Simulation summary

orthorhombic Sc₃Os₂IrGe₂B in Amm2 | r2SCAN | density 10.72 g/cm³ | energy above competing phases 2 meV/atom | cohesive energy 6.32 eV/atom | states at Fermi level 0.22 per eV per atom
orthorhombic Sr₃La₄C₁₄ in Immm | r2SCAN | bulk modulus 77 GPa
ZrMoSn in I4/mmm | r2SCAN | formation energy -0.26 eV/atom
Tl4TiO3S in P21/m | r2SCAN+rVV10 | density 7.61 g/cm³ | cohesive energy 4.39 eV/atom